With PET-OMat-S (machine-learned potential), we obtain for PbGeTi2O6 in No. 107 (-3% biaxial strain in (001), no Poisson relaxation) an E_strain of 20.66 meV per atom and an average in-plane stress (σxx + σyy)/2 (tensile > 0) of -8.440 GPa. Calculations on Mg3SeTe2 in No. 156 ((0001) plane strained biaxially by +0.5%) with r²SCAN+D4 yield an E_strain of 0.335 meV per atom and an average in-plane stress (σxx + σyy)/2 (tensile > 0) of 0.375 GPa. Calculations on LiBeP in P4/nmm (+1.5% biaxial strain in the (001) plane) with PBE yield an E_strain of 2.906 meV per atom and an average in-plane stress (σxx + σyy)/2 (tensile > 0) of 2.405 GPa. With CHGNet 0.3.0 (machine-learned potential), we obtain for CuSn4 in No. 68 ((001) plane strained biaxially by +2%) an E_strain of 1.479 meV per atom and an average in-plane stress (σxx + σyy)/2 (tensile > 0) of 0.471 GPa. With PET-OMat-S (machine-learned potential), we obtain for In3GaAl2N6 in P3m1 (-1.2% biaxial strain in the (11-20) plane) an E_strain of 3.567 meV per atom and an average in-plane stress (σxx + σyy)/2 (tensile > 0) of -3.523 GPa. Calculations on Ni3GeSi2 in No. 11 ((001) plane strained biaxially by +1%) with PET-OMat-S (machine-learned potential) yield an E_strain of 1.839 meV per atom and an average in-plane stress (σxx + σyy)/2 (tensile > 0) of 2.396 GPa. Calculations on In2NAs in No. 160 ((0001) plane strained biaxially by +0.8%) with MACE-MPA-0 (machine-learned potential) yield an E_strain of 1.036 meV per atom and an average in-plane stress (σxx + σyy)/2 (tensile > 0) of 0.926 GPa. Calculations on NbW2MoS8 in No. 156 (+2% biaxial strain in (0001), no Poisson relaxation) with PBE+D3(BJ) yield an E_strain of 11.47 meV per atom and an average in-plane stress (σxx + σyy)/2 (tensile > 0) of 5.265 GPa.